* YScV2O8 (I-4): evGW@r2SCAN computed band gap E_g 5.27 eV
* triclinic Cs3KH4O4 (P1, #1): PBEsol (remark: without LO-TO splitting) maximum zone-center phonon frequency (no LO-TO splitting) 3331 cm⁻¹
* monoclinic strontium aluminum arsenide (Sr3Al2As4) (C2/c, #15), (100) in-plane biaxial strain of +1.5%: r2SCAN atomic volume 27.5 Å³ per atom
* monoclinic CdZn2SeTe2 (P2, #3), uniaxial strain ∥ [010]: +2.4%, transverse dimensions constant: PBEsol strain energy per atom 4.072 meV atom⁻¹, stress along the uniaxial loading direction (positive for tension) 2.143 GPa
* tetragonal cesium silver iodide (Cs2AgI) (P4/mmm, #123): PBEsol heat of formation -0.75 eV atom⁻¹
* monoclinic K2HgSnSSe3 (Cm, #8): PBEsol (remark: doubtful) harmonic mean of the directional hole effective masses 1.122 m₀
* LaTlSSe (R3m): PET-OMat-S (machine-learned potential) atomic volume 31.3 Å³ per atom
* rhombohedral calcium palladium hydride (CaPdH6) (R-3m, #166): r2SCAN heat of formation -0.25 eV atom⁻¹
* orthorhombic intermetallic IrCu2Al4 (Cmmm, #65): PET-OMAD-S (machine-learned potential) K_0 134 GPa
* trigonal LaZrSbO6 (P312, #149): r2SCAN low-frequency dielectric constant 18.0
* tetragonal intermetallic LaAg4In2 (I4/mmm, #139): r2SCAN ab-plane electron-phonon resistivity at 300 K 28.98 μΩ-cm, ρ_c (phonon-limited, 300 K) 20.88 μΩ-cm, electron-phonon coupling strength λ 0.421, electron mean free path at 300 K 7.248 nm
* LiScCuAl (F-43m): HSE06 K_0 81 GPa